compound  space group  theory  modulus of rigidity [GPa]  Young's modulus [GPa]
LiNaTe  P4/nmm  DFT (r2SCAN)  16  39
Ti$_{5}$Ba$_{2}$LiO$_{13}$  Cm  r2SCAN+U  57  147
Mn$_{2}$CoZnMgLiO$_{8}$  Cmc2$_{1}$  r2SCAN+U  79  205
Ni$_{5}$O$_{6}$  C2/m  r2SCAN+U  90  228
Hf$_{5}$Ca$_{2}$O$_{12}$  P-1  DFT (r2SCAN)  70  183
RuCo  P6$_{3}$/mmc  DFT (r2SCAN)  117  304
CoSn  R-3m  DFT (r2SCAN)  22  57
Zr$_{2}$Ba$_{3}$O$_{6}$  I4/mmm  DFT (r2SCAN)  61  152